Calculated properties

| Formula | Symmetry | Case | Functional | Average volume per atom [Å³/atom] |
|---|---|---|---|---|
| AgAuNiBi | #156 | - | PET-OMat-S (machine-learned potential) | 19.9 |
| Al$_{7}$P$_{6}$Sb | #8 | - | PET-OMat-S (machine-learned potential) | 22.0 |
| ZrTiS$_{4}$ | #10 | +3% equibiaxial strain in (100) | optB88-vdW | 22.3 |
| SrMg$_{2}$Ag$_{4}$ | #139 | - | PBEsol | 20.6 |